ZrOSe (space group P4/nmm) / r2SCAN+rVV10 / density 6.92 g/cm³ / energy above competing phases 20 meV/atom / cohesive energy 6.51 eV/atom
MgZn3S4 (space group P-43m) / r2SCAN / net magnetic moment 0.00 μB per atom
Ca2La3Si3 (space group P63/mcm) / r2SCAN+rVV10 / density 4.22 g/cm³ / energy above competing phases 48 meV/atom / cohesive energy 4.61 eV/atom / states at Fermi level 0.18 per eV per atom
In2TiO2 (space group C2/m) / r2SCAN / formation energy -1.87 eV per atom